First-principles data

Formula; Symmetry; System; experimental value; Theory; Electron band mass [m_0]
CrSi2; P6422; +2.4% uniaxial strain along [0001], other dimensions held; unstrained CrSi2 (C40, P6222): electron mass 20.2 m_e (density-of-states); DFT (LDA); 0.77